Calculated properties

## orthorhombic La₂OTe₂ in Ibam, #72
r²SCAN+rVV10 results
mean Bader effective charge Q_B of La: 1.89 e
mean Bader effective charge Q_B of O: -1.36 e
mean Bader effective charge Q_B of Te: -1.21 e

## orthorhombic Fe₅Si₃ in Pbam, #55
r2SCAN meta-GGA results
mean Bader effective charge Q_B of Fe: 0.02 e
mean Bader effective charge Q_B of Si: -0.04 e

## triclinic C₇H₁₆AgB₁₁N₄ in P1̄, #2
r²SCAN+rVV10 results
mean Bader effective charge Q_B of Ag: 0.75 e
mean Bader effective charge Q_B of B: 0.71 e
mean Bader effective charge Q_B of C: 0.36 e
mean Bader effective charge Q_B of N: -1.28 e
mean Bader effective charge Q_B of H: -0.37 e

## orthorhombic Sc₆Ru₅Ag in Immm, #71
r2SCAN meta-GGA results
mean Bader effective charge Q_B of Sc: 1.49 e
mean Bader effective charge Q_B of Ru: -1.57 e
mean Bader effective charge Q_B of Ag: -1.11 e

## orthorhombic YCu₃Ga₂ in Cmmm, #65
r2SCAN meta-GGA results
mean Bader effective charge Q_B of Y: 1.70 e
mean Bader effective charge Q_B of Cu: -0.41 e
mean Bader effective charge Q_B of Ga: -0.24 e

## triclinic lithium tantalate in P1̄, #2
r2SCAN meta-GGA results
mean Bader effective charge Q_B of Li: 0.91 e
mean Bader effective charge Q_B of Ta: 2.99 e
mean Bader effective charge Q_B of O: -1.30 e

## triclinic YPd₄Au₇ in P1̄, #2
r2SCAN meta-GGA results
mean Bader effective charge Q_B of Y: 1.82 e
mean Bader effective charge Q_B of Pd: -0.08 e
mean Bader effective charge Q_B of Au: -0.21 e

## K2HgZn2Br6 in P-1
r²SCAN+rVV10 results
mean Bader effective charge Q_B of K: 0.87 e
mean Bader effective charge Q_B of Hg: -0.02 e
mean Bader effective charge Q_B of Zn: 1.02 e
mean Bader effective charge Q_B of Br: -0.62 e

## Pd3Cu4Ag in I4/mmm
r2SCAN meta-GGA results
mean Bader effective charge Q_B of Pd: -0.29 e
mean Bader effective charge Q_B of Cu: 0.22 e
mean Bader effective charge Q_B of Ag: -0.02 e

## orthorhombic phosphorus sesquisulfide in Pnma, #62
r²SCAN+rVV10 results
mean Bader effective charge Q_B of P: 0.48 e
mean Bader effective charge Q_B of S: -0.64 e

## triclinic C₂₆H₂₉NO₆ in P1, #1
r²SCAN+rVV10 results
mean Bader effective charge Q_B of C: 0.18 e
mean Bader effective charge Q_B of H: 0.13 e
mean Bader effective charge Q_B of O: -1.22 e
mean Bader effective charge Q_B of N: -1.10 e

## orthorhombic WCoNi in Imm2, #44
r2SCAN meta-GGA results
mean Bader effective charge Q_B of W: 0.63 e
mean Bader effective charge Q_B of Co: -0.24 e
mean Bader effective charge Q_B of Ni: -0.40 e

## tetragonal SrPtAl₂Ge in I4mm, #107
r2SCAN meta-GGA results
mean Bader effective charge Q_B of Sr: 1.38 e
mean Bader effective charge Q_B of Pt: -3.00 e
mean Bader effective charge Q_B of Al: 1.72 e
mean Bader effective charge Q_B of Ge: -1.82 e

## rhombohedral Ta₂Nb₂Mo₃ in R3̄m, #166
r2SCAN meta-GGA results
mean Bader effective charge Q_B of Ta: 0.20 e
mean Bader effective charge Q_B of Nb: 0.38 e
mean Bader effective charge Q_B of Mo: -0.38 e

## orthorhombic ScUTe₃ in Cmcm, #63
r²SCAN+rVV10 results
mean Bader effective charge Q_B of Sc: 1.67 e
mean Bader effective charge Q_B of U: 1.69 e
mean Bader effective charge Q_B of Te: -1.12 e

## orthorhombic CrPSe₃ in Pnma, #62
r²SCAN+rVV10 results
mean Bader effective charge Q_B of Cr: 1.24 e
mean Bader effective charge Q_B of P: 0.40 e
mean Bader effective charge Q_B of Se: -0.55 e

## V5Si3 in P63/mcm
r2SCAN meta-GGA results
mean Bader effective charge Q_B of V: 0.82 e
mean Bader effective charge Q_B of Si: -1.37 e

## orthorhombic MgAg₂Ga₅ in Pbam, #55
r2SCAN meta-GGA results
mean Bader effective charge Q_B of Mg: 1.58 e
mean Bader effective charge Q_B of Ag: -0.45 e
mean Bader effective charge Q_B of Ga: -0.14 e

## trigonal LaInTeO₆ in P3̄1c, #163
r2SCAN meta-GGA results
mean Bader effective charge Q_B of La: 2.31 e
mean Bader effective charge Q_B of In: 1.99 e
mean Bader effective charge Q_B of Te: 3.43 e
mean Bader effective charge Q_B of O: -1.29 e

## orthorhombic AuCl₅ in Cmcm, #63
r²SCAN+rVV10 results
mean Bader effective charge Q_B of Au: 0.87 e
mean Bader effective charge Q_B of Cl: -0.17 e

## RaMg2OsH8 in P42/mmc
r2SCAN meta-GGA results
mean Bader effective charge Q_B of Ra: 1.52 e
mean Bader effective charge Q_B of Mg: 1.67 e
mean Bader effective charge Q_B of Os: -0.20 e
mean Bader effective charge Q_B of H: -0.58 e

## rhombohedral BiAuO₂ in R3̄m, #166
r2SCAN meta-GGA results
mean Bader effective charge Q_B of Bi: 1.97 e
mean Bader effective charge Q_B of Au: 0.37 e
mean Bader effective charge Q_B of O: -1.17 e

## orthorhombic Nb₁₂RuIn₃ in Pmmm, #47
r2SCAN meta-GGA results
mean Bader effective charge Q_B of Nb: 0.34 e
mean Bader effective charge Q_B of Ru: -1.63 e
mean Bader effective charge Q_B of In: -0.83 e

## Cs3AuIBr in P21/m
r²SCAN+rVV10 results
mean Bader effective charge Q_B of Cs: 0.79 e
mean Bader effective charge Q_B of Au: -0.71 e
mean Bader effective charge Q_B of I: -0.83 e
mean Bader effective charge Q_B of Br: -0.84 e